Computed values

formula; symmetry; system; functional; result
NaOCN; R3m, no. 160; -; GW (G₀W₀@r²SCAN); calculated VBM–CBM gap 8.28 eV
Ge₄As₂Te₇; R3̄m, no. 166; (0001) surface; r²SCAN+D4; E_surf 0.13 J/m2
SrFeSbO6; P312; (10-11) surface; r2SCAN meta-GGA; E_surf 0.84 J/m2
NbV₃O₈; Amm2, no. 38; -; r²SCAN+U; "crystallographic density Dx 4.92 g/cm³; formation energy ΔEcp relative to the most competing phases 7 meV per atom"
perovskite-type PrRh₃B; -; (111) surface; r2SCAN meta-GGA; E_surf 1.99 J/m2
Ba₃Si₂As₄; C2/c, no. 15; -; r2SCAN meta-GGA; r2SCAN-BTE phonon thermal conductivity at 300 K, maximised over all directions 1.41 W/m·K
orthorhombic ZnSnN₂; Pna2₁, no. 33; -; r²SCAN+rVV10; "crystallographic density Dx 6.59 g/cm³; formation energy ΔEcp relative to the most competing phases -107 meV per atom; cohesion energy 3.84 eV/atom"
Ca₇Tl₃O₂; Cmmm, no. 65; (110) surface; r²SCAN+rVV10; work function Φ 2.77 eV
Ta₂AuAl₃; P6₃/mmc, no. 194; -; DFT (PBEsol); "resistivity–mean free path product 30.2 10⁻¹⁶ Ω m²; best-axis ρλ product 17.5 10⁻¹⁶ Ω m²; worst-axis ρλ product 47.4 10⁻¹⁶ Ω m²; signed spin polarisation of the current (majority +, minority −) 0.00 %"
Y₂CoIn₈; P4/mmm, no. 123; -; r2SCAN meta-GGA; bulk elastic modulus 65 GPa
ZnNiGe₂O₆; C2/c, no. 15; -; r²SCAN+U; "r2SCAN+U BTE phonon MFP at 50% thermal conductivity accumulation at 300 K 54.8 nm; r2SCAN+U BTE 4ph share of heat-carrying phonon scattering at T = 300 K 8.8 %"
Sc₂Hf₂N₃; C2/m, no. 12; (001) surface; r2SCAN meta-GGA; work function Φ 3.06 eV